| Compound | Symmetry | Functional | ΔE_hull [meV/atom] | E_coh per atom [eV/atom] | Calculated density [g cm⁻³] |
|---|---|---|---|---|---|
| Ba4KAs3O | I4/mcm | r²SCAN+rVV10 | 0.0 | 4.03 | 4.95 |